Computed values

When a single Al adatom on TiN(111), with a full layer of O in the places of the next N is calculated with r2SCAN+rVV10 (remark: an idealized termination), the nearest-neighbor O distance at the saddle point of the minimum-barrier hop is 1.96 Å, the perpendicular height at the transition state for the most favourable hop, referenced to the clean surface's highest atom is 1.48 Å, the Bader charge in the transition state (TS) of the easiest hop is 1.26 e and the Hirshfeld spin moment (absolute value) of the diffusing adatom at the top of the lowest hopping barrier is 0.00 μB.